## gaseous GaMe3(CO)⁻, doublet, anion of: carbonyltrimethylgallium
ωB97X-D3(BJ) results
shortest Ga-C distance (center to ligand): 2.025 Å
longest Ga-C distance (center to ligand): 2.125 Å
smallest C-Ga-C angle: 105 degrees
largest C-Ga-C angle: 113 degrees

## gaseous Ga(EtCp)Me2, name: (ethylcyclopentadienyl)dimethylgallium
ωB97X-D3(BJ) results
shortest Ga-C distance (center to ligand): 1.957 Å
longest Ga-C distance (center to ligand): 3.140 Å
C-Ga-C angle: 125 degrees
smallest C-Ga-EtCp angle: 98 degrees
largest C-Ga-EtCp angle: 137 degrees

## gaseous [GaMe2(vinyl)]2
PBE0-D3(BJ) results
shortest Ga-C distance (centre to ligand): 1.964 Å
longest Ga-C distance (centre to ligand): 2.175 Å
intrinsic atomic orbital charge on the central Ga: 0.80 e
Bader charge on the central Ga: 1.32 e
distance between the two central atoms: 2.634 Å

## gaseous GaMe2(CH2tBu)
PBE0-D3(BJ) results
shortest Ga-C distance (centre to ligand): 1.968 Å
longest Ga-C distance (centre to ligand): 1.973 Å
intrinsic atomic orbital charge on the central Ga: 0.90 e
Bader charge on the central Ga: 1.31 e

## gaseous GaMe2(dmp), dmp: 3-dimethylaminopropyl
PBE0-D3(BJ) results
shortest Ga-C distance (centre to ligand): 1.983 Å
longest Ga-C distance (centre to ligand): 2.001 Å
Ga-N distance (centre to ligand): 2.203 Å
intrinsic atomic orbital charge on the central Ga: 0.79 e
Bader charge on the central Ga: 1.35 e

## gaseous GaMe2(CH2SiMe3)⁺, doublet, cation of: dimethyl(trimethylsilylmethyl)gallium
ωB97X-D3(BJ) results
shortest Ga-C distance (center to ligand): 1.933 Å
longest Ga-C distance (center to ligand): 2.232 Å
smallest C-Ga-C angle: 104 degrees
largest C-Ga-C angle: 148 degrees

## gaseous GaCpMe⁻, singlet, rearranged, anion of: (cyclopentadienyl)(methyl)gallium
ωB97X-D3(BJ) results
shortest Ga-C distance: 2.112 Å

## gaseous GaMe2Ph⁺, doublet, cation of: dimethyl(phenyl)gallium
ωB97X-D3(BJ) results
shortest Ga-C distance (center to ligand): 1.929 Å
longest Ga-C distance (center to ligand): 2.143 Å
smallest C-Ga-C angle: 104 degrees
largest C-Ga-C angle: 145 degrees